First-principles data

Q: What does PBEsol give for cubic Co1 V1 (Pm-3m, no. 221) (uniaxially strained by +3% along [111])?
A: The orbital moment of the most magnetic element is 0.038 μB, the energy relative to the unstrained cell is 8.223 meV/atom and the uniaxial stress, positive in tension is 7.437 GPa.

Q: What does r²SCAN give for cubic Cr1 Ir3 (Pm-3m, no. 221) (uniaxially strained by -0.75% along [111])?
A: The density of states within about 0.2 eV of the Fermi level is 0.660 states/eV per atom, the mean Fermi velocity is 6.136 10⁵ m/s, the spin polarisation near the Fermi level is 41.14 %, the largest spin moment on one atom is 2.368 μB, the energy relative to the unstrained cell is 1.545 meV/atom and the uniaxial stress, positive in tension is -4.842 GPa.